PBEsol run on CoSi2, B step (close-packed, with a triangular microfacet) on the (111) surface, fluorite structure, unreconstructed, terrace ending in a whole Si-Co-Si layer, one layer high, from the vicinal (331) surface with terraces 7.6 Å wide, second lowest-energy edge termination in PBEsol at midway chemical potentials, whose least coordinated atom is Si with 4 neighbours, with 1 more Si atom per period than the crystal and its terraces would have, for the Si atom with 9 neighbours within 2.76 Å finished: z − z_bulk (z along the outward normal of the vicinal surface) = 0.17 Å, average relative bond-length change Δd/d_bulk = 1.0 %
PBEsol run on AlRu [Pm-3m], step along [1-11] on the (110) surface, unreconstructed monatomic step, vicinal (4 3 -1) surface, terrace width 8.5 Å, averaged over Al atoms with coordination number 10 (cutoff 3.09 Å) finished: z − z_bulk (z along the outward normal of the vicinal surface) = -0.02 Å, average relative bond-length change Δd/d_bulk = -0.3 %
PBEsol run on Ru [P63/mmc], step along [-12-10] (that of faces tilted towards (0001)) on the (10-11) surface, unreconstructed, terrace ending in a close pair of planes, one layer high, from the vicinal (10-12) surface with terraces 6.0 Å wide, second lowest-energy edge termination in PBEsol, whose least coordinated atom is Ru with 7 neighbours, for the Ru atom with 8 neighbours within 3.15 Å finished: z − z_bulk (z along the outward normal of the vicinal surface) = -0.12 Å, average relative bond-length change Δd/d_bulk = -1.6 %, occupied d-band center relative to the Fermi level = -2.66 eV
PBEsol run on NiSi2, B step (close-packed, with a triangular microfacet) on the (111) surface, fluorite structure, unreconstructed, terrace ending in a whole Si-Ni-Si layer, one layer high, from the vicinal (221) surface with terraces 11.0 Å wide, lowest-energy edge termination in PBEsol at midway chemical potentials, whose least coordinated atom is Ni with 6 neighbours, stoichiometric, mean over the Si atoms with 6 neighbours within 2.80 Å finished: z − z_bulk (z along the outward normal of the vicinal surface) = -0.15 Å, average relative bond-length change Δd/d_bulk = -1.8 %
PBEsol run on Cu [Fm-3m], step along [1-12] on the (110) surface, unreconstructed, one layer high, from the vicinal (7 5 -1) surface with terraces 6.2 Å wide, for the Cu atom with 8 neighbours within 3.03 Å finished: z − z_bulk (z along the outward normal of the vicinal surface) = -0.02 Å, average relative bond-length change Δd/d_bulk = -1.1 %, occupied d-band center relative to the Fermi level = -2.48 eV
PBEsol run on AlNi [Pm-3m], step along [010] on the Al-ended (100) surface, unreconstructed single-layer step, vicinal (401) surface, terrace width 11.4 Å, most stable edge termination in PBEsol at mid-range chemical potentials, lowest-coordinated atom 8-fold Al, deficit of 0.5 Al atoms per period relative to bulk plus terraces, for the 11-fold coordinated Al atom (cutoff 2.98 Å) finished: z − z_bulk (z along the outward normal of the vicinal surface) = 0.13 Å, average relative bond-length change Δd/d_bulk = 0.5 %
PBEsol run on Mo [Im-3m], step along [01-1] (that of faces tilted towards (111)) on the (211) surface, vicinal (533), 14.4 Å terraces, step height 1 ML, no reconstruction, Mo site with CN = 7 for r_cut = 3.25 Å finished: z − z_bulk (z along the outward normal of the vicinal surface) = -0.26 Å, average relative bond-length change Δd/d_bulk = -4.5 %, occupied d-band center relative to the Fermi level = -2.09 eV